SCAN gives the Al2Ti(111) surface (space group Fm-3m) (film thickness 17.8 Å) a N(E) within ~0.2 eV of E_F of 0.770 states/eV per atom.
PBE+D3(BJ) gives Al8Se5S3 (space group Pm) an a-axis length of 6.339 Å, a unit cell dimension b of 3.662 Å and a c-axis length of 16.18 Å.
PBE predicts that the NaAlAsI(110) surface (space group Fmmm) (film thickness 5.9 Å) has a mean NN distance of 2.622 Å, a slab thickness between the outermost nuclei of 5.046 Å and a closest atom–atom distance of 2.335 Å.
PBE+D3(BJ) gives a P_S center (site 7 of 7) in Mo2Ta2S7Se (space group P3m1) (site fraction 1/21) a N(E) within ~0.4 eV of E_F of 0.350 states/eV per atom.